Calculated properties

According to r2SCAN meta-GGA, BaPd2Zn3 (space group P6/mmm) has an energy of formation of -0.48 eV/atom. At the r2SCAN+rVV10 level, a Cu2In2S5Zn(1 0 7) slab (space group I-42d) (remark: may be polar) shows a surface energy of 0.80 J/m2. According to r2SCAN+rVV10, Ba3LaO4 (space group C2/m) has a surface energy of the lowest termination of the easiest face of 0.56 J/m² and a work function of the lowest termination of the easiest face of 2.78 eV. According to r2SCAN meta-GGA, Ruddlesden-Popper Al2La2O7Sr has a shear modulus of 97 GPa and a Young's modulus of 247 GPa. When Al2La2O7Sr (I4/mmm) is measured, the shear modulus is 100 GPa.